Calculated properties

formula  space group  case  theory  remark  result
(100)-oriented monoclinic Ca2V3O8 surface  C2/m, #12  against: GaAs  band alignment (HSE06, as a correction to r2SCAN+rVV10)  -  E_CBM − E_CBM(GaAs) at the HSE06 level 2.89 eV; HSE06 valence band offset (hole barrier) from GaAs -1.92 eV; lower of the HSE06 electron and hole injection barriers from GaAs -1.92 eV
(021)-oriented orthorhombic PbTiO3 surface  Pbam, #55  -  band alignment (HSE06, as a correction to r2SCAN)  about 0.3 eV more on a face of like energy; the crystal distorts in a learned potential  E_CBM − E_CBM(GaAs) at the HSE06 level -0.03 eV; limiting band-offset barrier for carriers from GaAs at the most stable face (HSE06) -0.03 eV